Task: estimate the r²SCAN result for a-TiPdCa (atomic ratio Ti:Pd:Ca = 64:28:8) (remark: a learned potential made the glass).
Answer: dens. 5.950 g/cm³, mean coordination number 12.2, mean bond length ⟨d⟩ 2.919 angstrom and energy of formation -0.208 eV per atom

Q: What does r²SCAN give for a-MoAlB (atomic ratio Mo:Al:B = 61:13:26) (remark: a learned potential made the glass)?
A: The dens. is 8.123 g/cm³, the mean coordination number is 11.8, the mean bond length ⟨d⟩ is 2.658 angstrom and the energy of formation is -0.0317 eV per atom.

Q: What does r2SCAN+rVV10 give for amorphous Zr85La15 oxynitride with 20% N (remark: a learned potential made the glass)?
A: The dens. is 5.607 g/cm³, the tensile modulus is 130 GPa, the cation coordination number (mean) is 6.26, the mean bond length ⟨d⟩ is 2.203 angstrom and the energy of formation is -3.24 eV per atom.

Task: estimate the r²SCAN result for a-NiTaB (atomic ratio Ni:Ta:B = 50:12:38) (remark: a learned potential made the glass).
Answer: dens. 9.541 g/cm³, mean coordination number 11.3, mean bond length ⟨d⟩ 2.361 angstrom and energy of formation -0.220 eV per atom

Task: estimate the r2SCAN+rVV10 result for melt-quenched amorphous Si27Al5.5B2.1O65.4 (remark: a learned potential made the glass).
Answer: dens. 2.239 g/cm³, tensile modulus 65.8 GPa, cation coordination number (mean) 3.95, mean bond length ⟨d⟩ 1.628 angstrom and energy of formation -2.96 eV per atom

Q: What does r²SCAN give for a-CuTiP (atomic ratio Cu:Ti:P = 64:13:23) (remark: a learned potential made the glass)?
A: The dens. is 6.892 g/cm³, the mean bond length ⟨d⟩ is 2.582 angstrom and the energy of formation is -0.236 eV per atom.

Q: What does r²SCAN give for a-FeCoBC (atomic ratio Fe:Co:B:C = 42:35:15:8) (remark: a learned potential made the glass)?
A: The dens. is 7.717 g/cm³, the mean coordination number is 11.8, the mean bond length ⟨d⟩ is 2.425 angstrom and the energy of formation is 0.0842 eV per atom.

Q: What does r²SCAN give for a-ZrCa (atomic ratio Zr:Ca = 54:46) (remark: a learned potential made the glass)?
A: The dens. is 3.508 g/cm³, the mean coordination number is 12.0, the mean bond length ⟨d⟩ is 3.521 angstrom and the energy of formation is 0.223 eV per atom.